Simulation summary

| Crystal | Symmetry | Method | Remark | Energy of mixing from TaSiC2 and ZrSiC2 in the Cm structure [meV/atom] |
|---|---|---|---|---|
| ZrTa3Si4C8 | P1 | optPBE-vdW | doubtful: it includes the strain energy of another functional's geometry | -2.825 |